{"formula": "otherwise H-passivated Si(001)-2×1 surface", "case": "reaction P(SiH3)3(g) → P(SiH3)2* + SiH3* (dissociative adsorption) at the two atoms of one dimer (bare Si and bare Si), 2.36 nm² slab cell", "xc": "HSE06-D3(BJ)//r2SCAN+rVV10", "remark": "r2SCAN+rVV10 missed its lab check on barriers", "Ea (relative to the adsorbed state) [eV]": 0.32, "transition-state energy relative to the separated reactants [eV]": -1.47, "reverse reaction barrier [eV]": 1.54}
{"formula": "a-SiO2 surface, OH coverage 4.1 nm⁻²", "case": "reaction O-Si(nPr)Cl2* + H2O → O-Si(nPr)Cl(OH)* + HCl (co-reactant's ligand exchange; following O-H* + Si(nPr)Cl3 → O-Si(nPr)Cl2* + HCl; the grafted Si is bonded to one O of the surface), 1.45 nm² slab cell", "xc": "HSE06-D3(BJ)//r2SCAN+rVV10", "remark": "r2SCAN+rVV10 missed its lab check on barriers; a lower path may exist; one patch of a glass that a learned potential made", "Ea (relative to the adsorbed state) [eV]": 0.86, "transition-state energy relative to the separated reactants [eV]": 0.33, "reverse reaction barrier relative to the adsorbed product state [eV]": 0.68}